Crystal  System  Functional  Remark  Result
hydrogen-terminated Si(001)-2×1 surface  reaction GeCl4(g) + H* → GeCl3* + HCl(g) (exchange with a surface group; the two bonds swap partners) at a surface Ge atom next to Ge, slab area 2.36 nm² per cell  r²SCAN+rVV10  -  change in outward dipole moment per cell from the pre-reaction to the post-reaction surface (any gaseous product removed) -0.43 e Å
noncrystalline SiO₂ with a mixed termination of Me3SiO (2.1 per nm²) and OH (2.1 per nm²)  etch step (*O)3Si(OH) + HF(g) + NH3(g) → (*O)2SiF(OH) + *OH + NH3(g) (HF breaking the Si-O back bond, with NH3 as the proton's relay), reacting Si initially has O nearest neighbors at 1.60, 1.61, 1.62 and 1.65 Å and loses its bond to the one at 1.61 Å, 1.45 nm² cell  r²SCAN+rVV10  one patch of a glass that a learned potential made; one site of one small amorphous model  change in outward dipole moment per cell after the reaction step and removal of any gaseous product, relative to the surface before the step 0.09 e Å